1. amorphous SiO2 with 4.1 OH per nm², band of the antisymmetric deformation of CH3 bonded to C (mixed with the scissor of CH2 bonded to C and N; 4 modes per cell) at the reacting site after the step O-H* + O-Hf(NEtMe)3* → (O)2Hf(NEtMe)2* + HNEtMe (earlier: Hf(NEtMe)4 binds at O-H and loses NEtMe as HNEtMe), 1.5 nm² cell: r2SCAN+rVV10 (remark: one small patch, and a learned potential made the glass; the product may have lower forms) relative contribution of the named vibration to the band 68 %